Task: estimate the DD-r2SCAN result for F_O in theta-alumina in C2/m, #12 (3-fold Al-coordinated O site, mean distance 1.79 Å, total magnetic moment 0 μB for q = +1 and 1 μB for q = 0, metastable configuration for q = +1) (remark: one charge is never the lowest (negative U)).
Answer: donor level (1+/0) above Ev 7.17 eV and donor level (1+/0) below Ec 1.48 eV

Q: What does HSE06 give for interstitial Zn near the interface of amorphous HfO2 on amorphous In3GaZn2O8 (2.7 Å into the amorphous In3GaZn2O8 from interface 2, bonded to 4 O at charge +2) (remark: one site in one model)?
A: The total spin magnetization in charge state +2 is 0.00 Bohr magnetons, the nearest-neighbour distance of the Zn atom (Zn–O), q = +2 is 1.944 angstrom and the intrinsic atomic orbital (IAO) partial charge of Zn in charge state +2 is 1.51 e.

Task: estimate the r2SCAN+rVV10//rev-vdW-DF2 result for CH3CH2I(a) → CH3CHI(a) + H(a) on the Ir(111) surface with a preadsorbed fluorine density of 11.6 atoms/nm² (A = 1.03 nm²) (remark: the same calculation in rev-vdW-DF2 missed its lab check on clean surfaces' barriers).
Answer: Ea from the adsorbed reactant 0.72 eV, ETS − E(separately adsorbed products) 0.98 eV and ΔETS relative to the clean surface (gas-phase reference for both) -1.36 eV

Q: What does LC-ωPBE-D3(BJ)/SMD//B3LYP-D4 give for the reaction of HF and H3O⁺ with Ge(GeH3)3-GeH3 in water breaking the Ge-Ge bond (cluster model of Ge) (3 explicit H2O added, c(etchant) = 1 mol/L, etchant parts already associated, dissociative) (remark: this method missed its lab check)?
A: The ΔGRC relative to isolated reactants (T = 25 °C) is 27.0 kJ mol⁻¹, the Gibbs energy of the first transition state relative to the separated reactants (Ge-Ge breaks and 2 H transfers, 25 °C) is 174.5 kJ/mol, the free-energy change at 25 °C from the separated reactants to the intermediate with the bond broken and the site left vacant is 129.2 kJ mol⁻¹, the free energy of the second transition state (Ge-F bond formation with 2 hydrogen transfers) with respect to the isolated reactants at 25 °C is 131.6 kJ mol⁻¹ and the product-complex free energy at 25 °C, referenced to the free reactants is 43.2 kJ mol⁻¹.